First-principles data

Within r²SCAN, amorphous Ga30Ge10Se60 (remark: a learned potential made the glass) is found to have a static relative permittivity of 11.5.
a-Hf–Y–Al–Ti–O (19.1 at.% Hf, 8.5 at.% Y, 3.9 at.% Al, 3.9 at.% Ti and 64.6 at.% O) was studied in r²SCAN (remark: a learned potential made the glass), where its static relative permittivity equals 18.6.